Simulation summary

amorphous InGaZnO4 of low density (5.53 g/cm³), metal with a share of the trapped electrons at interstitial H (charge -1; with two electrons trapped on metals)
functional: HSE06 on r²SCAN geometries
remark: such values missed their lab check, which had only other elements; a learned potential made the glass; some sites may ionize in a larger cell; some sites aren't minima in HSE06; most sites include a lasting rearrangement of the glass; most sites are probably less stable than at charge +1
size of the quadrupole coupling C_Q of ¹¹⁵In (mean over the 5 sites where it's bonded to 5 O): 213 MHz